DFT results

compound, case, method, remark, isotropic ²⁷Al hyperfine coupling a [MHz], axial ²⁷Al hyperfine coupling b (A∥ = a + 2b) [MHz]
α-aluminum(III) oxide, "aluminum vacancy (V(Al)), charge 0, spin 3/2, about C3 symmetry, nucleus: Al with 6 O at 1.82 to 1.98 Å, 1.93 Å from the atom with the most spin, mean of 3 alike", HSE06 hybrid DFT, the ground state is unsure; the isotropic part lacks core polarization, -8.23, 0.49